With PBEsol, we obtain for atomic boron adsorbed on the (111) surface of copper in No. 225 (unreconstructed, with the B step (close-packed, with a triangular microfacet), on the vicinal (332) surface with terraces 11.7 Å wide, one B per 7.6 Å of step, with B in the terrace's middle, in an fcc hollow, bonded to 3 Cu of the terrace) a perpendicular distance d_⊥ above the bulk-terminated terrace of 1.14 angstrom and a shortest B-Cu interatomic distance of 1.91 angstrom.